free-standing (010) slab of polar orthorhombic (Pca21) Hf0.5Zr0.5O2 with 6 cation layers, polar axis c, Hf and Zr in alternate planes, with 1 H2O taken up on each face per 27 Å² cell
functional: r²SCAN on r²SCAN+rVV10 geometries
remark: not checked against measurements
relative energy ΔE taking the bulk m-phase (P21/c) and isolated H2O at 0 K as zero: 280.4 meV per cation
polymorph energy of the bulk from which the slab was cut, measured from the monoclinic (P21/c) bulk: 54.6 meV per cation

zero-bias junction of w-Al0.67Sc0.33N(0001) with Ti-terminated TiN(111) on both sides, 16 cation planes thick, ordered alloy with zigzag chains of the rarer cation, rock-salt TiN strained to fit the film, abrupt single-domain model
functional: TASK on r²SCAN+rVV10 geometries
remark: not checked against measurements; the electrode is strained by up to 5.6%
internal electric field along the film normal (positive along the polarization): 3.3 MV/cm

gaseous AsH3, name: arsine
functional: ωB97X-D3(BJ)
Hirshfeld charge on As: 0.05 e
Hirshfeld net atomic charge on each hydrogen: -0.02 e

second intermediate in the aqueous cleavage of the Si-O bond of Si(OH)2F-OSi(OH)3 (a cluster model of SiO2) by HF2⁻ with NH4⁺, 3 further explicit waters, etchant at 1 mol/L, its parts already together, associative path; at this point: adduct
functional: B3LYP-D4/C-PCM
Si-O bond distance (bond to the leaving group): 1.927 Å

monoclinic ZrO2 in P21/c, N on O's site next to interstitial H, charge +1, spin 1/2, on the O site with 3 Zr at a mean 2.09 Å, about C1 symmetry, nucleus: O with 3 Zr at 2.06 to 2.16 Å, 2.64 Å from the atom with the most spin
functional: hybrid DFT (HSE06)
remark: this charge is never the stable one
isotropic hyperfine interaction with the oxygen-17 nucleus: -21.0 MHz
A_dip(¹⁷O) (A∥ = A_iso + 2A_dip): -13.9 MHz
¹⁷O C_Q: -1.01 MHz
quadrupolar asymmetry parameter η_Q: 0.84
spin density integrated over the atom's Voronoi cell: 0.082 electrons
s-projected spin magnetization within the atom's PAW sphere: 0.003 electrons

intermediate in the aqueous cleavage of the Si-O bond of Si(OCH3)2(CH=CH2)-OCH3 by OH⁻, 3 further explicit waters, etchant at 1 mol/L, associative path; at this point: adduct
functional: ωB97M-V/SMD//B3LYP-D4
Wiberg bond order between the central Si and the leaving O: 0.51
IAO atomic charge at the Si centre: 1.73 e
leaving-oxygen IAO charge: -0.74 e

WSi2 in I4/mmm, C11b structure, under a constant hydrostatic pressure of 4 GPa, in tension along [100], other stresses relaxed, stress and strain counted from the hydrostatic state
functional: RPBE
remark: not checked against measurements; in r2SCAN an instability sets in before the peak
ideal tensile strength (first maximum of the true stress): 35.6 GPa
ε_eng at peak tensile stress: 14.3 %

a-InGaO (In:Ga = 2:1), O atom (bonded to 3 In and 1 Ga; 3.60 Å from the defect) at interstitial H (charge -1; as a hydroxyl; nearest metals Ga at 2.4 Å, In at 2.5 Å, Ga at 2.6 Å, In at 2.6 Å and In at 2.7 Å)
functional: HSE06 on r²SCAN geometries
remark: such values missed their lab check; a learned potential made the glass; metals trap two of the electrons, and in HSE06 such forms are almost never as stable as charge +1
¹⁷O quadrupole coupling constant (C_Q): 1.72 MHz